We ran DFT-r2SCAN on the (001) surface of YSbF8 (P21/m) (ending in half a plane of F over half a plane of F and Sb) and found that its outer atoms move out from slab middle (F) is 0.01 Å.
We ran r2SCAN+rVV10 with HSE06 band edges on an O dopant on a P site in AgIn2PSe2 (I-4m2) (remark: further charges may be stable) and found that its unpaired electrons (charge 0) is 1.
When a configurationally random alloy of Co21GeWB6 (Fm-3m) is calculated with DFT-r2SCAN, the mean nearest neighbour distances (Co–Ge) is 2.34 Å and the mean nearest neighbour distances (Co–W) is 2.38 Å.
We ran DFT-r2SCAN on the (100) Gd2S3-type yttrium oxide surface (Pnma) (top layer O, then 2 O) and found that its filled surface states above valence top is 0.12 eV and its tensile surface stress averaged over directions is 1.6 N/m.
We ran r2SCAN with HSE06 band edges on a Sr antisite on the Ag site in SrAgSF (P4/nmm) (at the chemical potential limit most favorable to the defect) (remark: further charges may be stable; The perfect crystal gains by a distortion that a defect or a carrier set off in another calculation, so it is probably unstable at 0 K, and these numbers are for the undistorted form) and found that its formation energy with Fermi level in mid gap is 2.32 eV.
We ran DFT-r2SCAN on the (001) surface of V5Mo2 (C2/m) (ending in V over V and V and, on the other side, ending in Mo over V) and found that its mean surface energy is 3.17 J/m² and its mean tensile surface stress averaged over directions is 1.5 N/m.
We ran DFT-r2SCAN on the (100) surface of ZnIn4Ga (I422) (ending in ZnGa over 2 In) and found that its work function is 4.2 eV.
We ran DFT-HSE06 on the (10-2) Bi3SbTe6 surface (P21/m) (top layer Te, then Te and SbTe2, from the bulk band edges) and found that its ionization energy is 5.3 eV.
When a Co dopant on a Hf site in cubic hafnium pyrovanadate (Pa-3) is calculated with r2SCAN with HSE06 band edges (remark: further charges may be stable), the transition level above valence band (-1/-2) is 2.57 eV and the transition level below conduction band (-1/-2) is 1.58 eV.
We ran r2SCAN with HSE06 band edges on an O vacancy in ordered Hf0.75Zr0.25O2 (P-1) (Wyck. 2i, x/a = 0.43, y/b = 0.35, z/c = 0.83) (remark: further charges may be stable) and found that its transition level above valence band (+2/+1) is 3.47 eV, its transition level below conduction band (+2/+1) is 2.04 eV, its transition level above valence band (+1/0) is 4.05 eV and its transition level below conduction band (+1/0) is 1.46 eV.
We ran r2SCAN+rVV10 with HSE06 band edges on a Zr dopant on a Dy site in DyAl3Cl12 (P3112) and found that its emission width at 300 K (electron capture at charge +1) is 0.45 eV.
We ran r2SCAN with HSE06 band edges on H in an interstitial position in ordered In0.75Al0.25N (Cm) (at the chemical potential limit most favorable to the defect) and found that its formation energy with Fermi level at valence band top (charge +1) is -0.22 eV and its formation energy with Fermi level at valence band top (charge 0) is 1.18 eV.
When the (100) AgPtAsS2 surface (Cmc21) (top layer AgPtAsS2, then AgPtAsS2) is calculated with DFT-r2SCAN, the outer atoms move out from slab middle (Ag) is -0.42 Å, the outer atoms move out from slab middle (Pt) is -0.46 Å and the outer atoms move out from slab middle (As) is 0.05 Å.
When a configurationally random alloy of ZnSnxSi1−xP2 (x = 0.875) (I-42d) is calculated with DFT-HSE06, the gaps to the conduction edge at other points (near k = (0.07, 0, 1)) is 1.95 eV and the gaps to the conduction edge at other points (zone-boundary point k = (0.5, 0.5, 0)) is 1.98 eV.
When C on O's site next to C on O's site in monoclinic ZrO2 (P21/c) is calculated with PBE0 (remark: a level of C_O–C_O may be missing), the metastable transition level above valence band (0/-1) is 4.48 eV and the metastable transition level above valence band (-1/-2) is 4.48 eV.
We ran DFT-r2SCAN on the (0001) CoGa4 surface (R-3m) (top layer Ga, then Ga and Co) and found that its work function is 4.8 eV.
When a N dopant on a Te site in Cu2MgSiTeSe3 (Cm) is calculated with r2SCAN with HSE06 band edges, the transition level above valence band (0/-1) is 0.08 eV and the transition level below conduction band (0/-1) is 1.70 eV.
When the (021) Ba2YGaTe5 surface (Cmc21) (top layer a half layer of Te, then Te and Ba2Te and, on the other side, top layer a half layer of Te, then Te and Ba) is calculated with r2SCAN+rVV10, the mean surface energy is 0.71 J/m² and the mean tensile surface stress averaged over directions is 0.0 N/m.
We ran DFT-HSE06 on a Si vacancy in Cu2MgSiTe3S (Cm) (remark: further charges may be stable) and found that its transition level above valence band (-2/-3) is 1.29 eV and its transition level below conduction band (-2/-3) is 0.43 eV.
We ran r2SCAN with HSE06 band edges on a Li dopant on a Cd site in CdBeS2 (I-42d) (at the chemical potential limit most favorable to the defect) and found that its formation energy with Fermi level at valence band top (charge +1) is 0.75 eV, its formation energy with Fermi level at valence band top (charge 0) is 1.07 eV and its formation energy with Fermi level at valence band top (charge -1) is 1.55 eV.
We ran DFT-HSE06 on a configurationally random alloy of ZnSn(Sb1−xPx)2 (x = 0.104) (I-42d) and found that its gaps to the conduction edge at other points (zone-boundary point k = (0.5, 0.5, 0)) is 0.79 eV and its gaps to the conduction edge at other points (zone-boundary point k = (0, 0, 1)) is 1.01 eV.
We ran r2SCAN with HSE06 band edges on a native Mg interstitial in inverse spinel magnesium gallate (Imma) (at the chemical potential limit most favorable to the defect) (remark: further charges may be stable) and found that its formation energy with Fermi level in mid gap is 1.51 eV.
When the (010) surface of Cu2CdSiTe2Se2 (Fmm2) (ending in half a plane of Cu over Te) is calculated with r2SCAN+rVV10, the surface energy is 0.7 J/m².
When a configurationally random alloy of (ScxGd1−x)2O3 (x = 0.125) (Ia-3) is calculated with DFT-HSE06, the calculated band gap is 5.2 eV.
When the (100) CsMnHP3O10 surface (C2) (top layer a half layer of O, then P, O, a half layer of O and O) is calculated with r2SCAN+U, the moment within spheres of topmost atoms (Mn) is 3.32 μB.
We ran DFT-r2SCAN on P on a lattice site paired with O on a lattice site in carbon (C) (Fd-3m) and found that its transition level above valence band (+2/+1) is 0.30 eV, its transition level above valence band (+1/0) is 1.50 eV and its transition level above valence band (0/-1) is 2.17 eV.
When a Ni dopant on a Sb site in BiSb3O9 (P21/m) (4f position, fractional coordinates 0.47, 0.01, 0.7) is calculated with r2SCAN with HSE06 band edges, the zero phonon line (electron capture at charge 0) is 2.34 eV, the relaxation energy (electron capture at charge 0) is 0.80 eV, the mean phonon energy (electron capture at charge 0) is 52 meV, the lower bound on the Huang Rhys factor (electron capture at charge 0) is 15.4, the classical barrier to nonradiative capture (electron capture at charge 0) is 0.74 eV and the emission peak if radiative (electron capture at charge 0) is 1.54 eV.
When H in an interstitial position in tungsten trioxide (WO3) (P-421m) (at the chemical potential limit most favorable to the defect) is calculated with r2SCAN with HSE06 band edges (remark: The perfect crystal gains by a distortion that a defect or a carrier set off in another calculation, so it is probably unstable at 0 K, and these numbers are for the undistorted form), the formation energy with Fermi level in mid gap is -1.04 eV.
When In on Ga's site next to Te on As's site in zinc-blende GaAs (F-43m) is calculated with DFT-HSE06, the binding energy (positive if they attract) (Fermi level at the valence band's top) is -0.01 eV, the binding energy (positive if they attract) (Fermi level at mid-gap) is -0.01 eV, the binding energy (positive if they attract) (Fermi level at the conduction band's bottom) is -0.01 eV and the binding energy (positive if they attract) (between neutral defects) is -0.01 eV.
When an Al dopant on a Zn site in double perovskite strontium zinc tungstate (P21/c) is calculated with r2SCAN with HSE06 band edges (remark: further charges may be stable; The perfect crystal gains by a distortion that a defect or a carrier set off in another calculation, so it is probably unstable at 0 K, and these numbers are for the undistorted form), the zero phonon line (hole capture at charge 0) is 3.74 eV, the relaxation energy (hole capture at charge 0) is 0.89 eV, the mean phonon energy (hole capture at charge 0) is 79 meV, the lower bound on the Huang Rhys factor (hole capture at charge 0) is 11.3, the classical barrier to nonradiative capture (hole capture at charge 0) is 2.27 eV and the emission peak if radiative (hole capture at charge 0) is 2.85 eV.
We ran r2SCAN with HSE06 band edges on a Cl dopant on an O site in CaAs2O6 (P-31m) and found that its emission width at 300 K (hole capture at charge 0) is 0.79 eV.
We ran r2SCAN with HSE06 band edges on a Ni dopant on a Mg site in schafarzikite-type MgSb2O4 (at the chemical potential limit most favorable to the defect) and found that its formation energy with Fermi level at valence band top (charge +2) is -0.18 eV, its formation energy with Fermi level at valence band top (charge +1) is -0.59 eV, its formation energy with Fermi level at valence band top (charge 0) is 0.08 eV, its formation energy with Fermi level at valence band top (charge -1) is 3.76 eV and its formation energy with Fermi level at valence band top (charge -2) is 7.70 eV.